DFT results

| Formula | Space group | Case | Theory | Result |
|---|---|---|---|---|
| calcite-type titanium borate | - | kelvin: 600 | PBEsol+DMFT on the frontier bands at 600 K, paramagnetic | paramagnet's gap by DMFT on the frontier bands 3.0 eV; paramagnet's lasting local moment along one axis by DMFT on the frontier bands 1 μB; instantaneous local moment along one axis by DMFT on the frontier bands 1 μB |
| Ga2CrS2Cl2 | Cm, no. 8 | bands: r2scan, kelvin: 600 | r²SCAN+DMFT on the frontier bands at 600 K, paramagnetic | paramagnet's gap by DMFT on the frontier bands 5.4 eV; paramagnet's lasting local moment along one axis by DMFT on the frontier bands 4 μB |
| LiVO2 | I41/amd, no. 141 | bands: r2scan, kelvin: 600 | r²SCAN+DMFT on the frontier bands at 600 K, paramagnetic | paramagnet's gap by DMFT on the frontier bands 1.7 eV; paramagnet's lasting local moment along one axis by DMFT on the frontier bands 2 μB |
| Cs3CuO3 | Cmcm, no. 63 | bands: r2scan, kelvin: 600 | r²SCAN+DMFT on the frontier bands at 600 K, paramagnetic | paramagnet's gap by DMFT on the frontier bands 4.0 eV; paramagnet's lasting local moment along one axis by DMFT on the frontier bands 2 μB |